DFT results

- TiSi in Cmmm, #65, +1.5% [001] uniaxial strain: GW (G0W0@PBE) calculated band gap 0.0 eV [lab value: unstrained TiSi (Pnma): band gap 0 eV (metallic, no gap)]
- Cu2AlBS4 in P1, #1: DFT-r2SCAN onset of strong absorption (10 per μm) 2.563 eV, reflectance at 589 nm 25.25 %, refractive index at 589 nm 2.993, extinction coefficient at 589 nm 0.272, refractive index at 193 nm 2.495, extinction coefficient at 193 nm 1.557
- Pd2PtAuZn in Cmcm: DFT-PBEsol bulk modulus 199 GPa
- TbPtC2 in Amm2, #38, uniaxially strained by +2% along [100], zero transverse strain: mBEEF net magnetic moment 1.4 μB per atom